First-principles data

* ReNb (Cmmm), dilute Ca dopant: r2SCAN meta-GGA dissolution energy of calcium 2.73 eV, calcium solution energy E_sol at saturation 2.73 eV, ΔV per Ca atom 3.5 Å3
* Cu7LiP16 (P1), without spin polarization: r2SCAN meta-GGA calculated density 4.06 g/cm³, cohesive energy (E_coh) 3.67 eV atom⁻¹